First-principles data

aqueous cleavage of the B-O bond of B(OH)2-OSi(OH)3 (a cluster model of borosilicate glass) by water (helped by acetic acid), 3 extra explicit H2O, [etchant] = 1 M, associative alternative to the lowest pathway found / r2SCAN-D4/SMD//B3LYP-D4 (remark: this method missed its lab check) / Δ‡G at 25 °C (greatest increase from the reactants or any preceding local minimum) 39.8 kJ/mol
SiI2OC(CH3)(CHC(CH3)(O))* → SiIOC(CH3)(CHC(CH3)(O))* + I* on Si-terminated CoSi2(111) / harmonic transition-state theory on rev-vdW-DF2 (remark: this method missed its lab check on barriers) / log10 of the forward rate constant in s⁻¹ at 200 °C 11.9 / log10 of the forward rate constant in s⁻¹ at 300 °C 12.0 / log10 of the forward rate constant in s⁻¹ at 400 °C 12.0 / log10(k_rev/s⁻¹) at 300 °C, per site at unit coverages 9.4
OH/NH-covered β-Si3N4(0001), with 6.0 OH nm⁻² and 6.0 NH nm⁻², reaction N-H* + HfCl4 → N-HfCl3* + HCl, lateral cell area: 1.50 nm² / ωB97M-V//r2SCAN+rVV10 (remark: r2SCAN+rVV10 missed its lab check on barriers; a higher saddle may lie on the way; a lower path may exist; other bonds change too; the slab has a lower form) / ΔE‡ relative to the separated reactants 1.02 eV
the reaction HCOOH* → HCOO* + H* on Rh(111) precovered with 1.9 (Cp) per nm², 1.57 nm² cell / RPBE//rev-vdW-DF2 / E_TS − E(separately adsorbed products) 0.85 eV
the transition state for diffusion of F into the Si-terminated TaSi2(10-12) surface, 1.0 F atoms/nm², between its most stable site on the surface and that up to 2.15 Å deep / rev-vdW-DF2 / smaller of the two fluorine normal-mode frequencies transverse to the reaction path with the host immobilized 263 cm^-1 / frozen-host vibration frequency of the fluorine atom for the harder of its two modes transverse to the path 457 cm^-1
Si-doped polar orthorhombic HfO2 (Pca2₁) with Si on 6.25% of cation sites, (001) film with ε_xx = ε_yy = -2% in the film plane, one quasirandom Hf30Si2O64 supercell, monodomain, index 1 for the long axis, index 3 for the polarization direction relative to fluorite / r2SCAN+rVV10 (remark: not checked against measurements) / e33 -0.97 C/m² / e31 -2.39 C/m² / e32 -2.33 C/m² / e15 -0.39 C/m² / e24 1.01 C/m²
gaseous Zn(C2H5)(hfac), 10 Pa in 100 Pa of N2, hfac: hexafluoroacetylacetonate / unimolecular rate theory on r2SCAN-D4//PBE0-D3(BJ) (remark: the same calculation in ωB97M-V missed its lab check on main-group rates) / log10(k_tot/s⁻¹) for one-step unimolecular decomposition at 100 °C -13.4 / log10(k_tot/s⁻¹) for one-step unimolecular decomposition at 200 °C -7.9 / log10(k_tot/s⁻¹) for one-step unimolecular decomposition at 300 °C -4.0 / log10(k_tot/s⁻¹) for one-step unimolecular decomposition at 400 °C -0.7 / temperature at which the overall one-step unimolecular dissociation rate reaches 0.01 s⁻¹ 360 °C
shorted AlN thin-film capacitor (wurtzite structure, (0001) orientation) with MoN(0001) electrodes terminated by nitrogen, 8 cation planes thick, NiAs-type MoN strained to fit the film, abrupt single-domain model, at the interface that the polarization points away from / r2SCAN+rVV10 (remark: not checked against measurements; an electrode reconstructed) / areal number density of nitrogen–nitrogen contacts between film and electrode 10.3 per nm² / shortest N(film)–N(electrode) distance 1.43 angstrom / avg. film-to-electrode N–N contact length 1.43 angstrom / density of atomic contacts across the interface between film-side Al and electrode-side N 5.1 per nm² / shortest Al(film)–N(electrode) distance 1.94 angstrom / mean separation of film Al and electrode N atoms in contact across the interface 1.94 angstrom
amorphous multicomponent oxide with In, Ga and Zn cations in a mole ratio of 5:1:6, In atom (bonded to 5 O; to 6 O without the defect; 2.83 Å from the defect) at interstitial H (charge -1; as H on metal; nearest metals In at 1.9 Å, In at 1.9 Å, In at 2.8 Å, Zn at 3.0 Å and Zn at 3.2 Å) / r²SCAN (remark: such values missed their lab check, which had only other elements; a learned potential made the glass; usually not the lowest form at this charge) / quadrupole coupling constant C_Q of ¹¹⁵In 239 MHz / quadrupolar asymmetry parameter η_Q 0.71
underdense amorphous InGaZnO4 of density 4.75 g/cm³, O atom (neighbours Ga at 1.87 Å (which has 4 O), In at 2.09 Å (5 O), In at 2.21 Å (5 O), In at 2.54 Å (4 O); 2.4 Å from the defect) at an O vacancy (charge 0; the missing O was bonded to 2 In and 1 Ga; nearest metals Ga at 1.9 Å, In at 1.9 Å, In at 2.4 Å, Zn at 3.3 Å and Zn at 3.4 Å) / LAK with a full core hole on r2SCAN geometries (remark: such values missed their lab check; a learned potential made the glass; the structure isn't a minimum in HSE06) / O K-edge XAS onset shift vs. the same atom in the defect-free structure -0.17 eV / O K-edge absorption centroid shift relative to the same atom without the defect -0.27 eV
clean (100) surface of TiN, F atom (bonded to W; one of 2 alike) of intact adsorbed WF6, at a coverage of 0.86/nm² / r2SCAN ΔSCF on r2SCAN+rVV10 geometries (remark: its lab check passed, but had no case like this) / Fermi-referenced F 1s XPS binding energy calibrated to a single measured peak 683.60 eV
free-standing (110) slab of polar orthorhombic (Pca21) HfO2 with 5 cation layers, bulk polarization along c, pristine surfaces / r2SCAN+rVV10 (remark: not checked against measurements; the k-mesh can miss a band edge) / electron affinity (E_vac − bulk E_C), higher-E_vac face 1.33 eV / bulk-referenced electron affinity (lower-vacuum-level side) 1.24 eV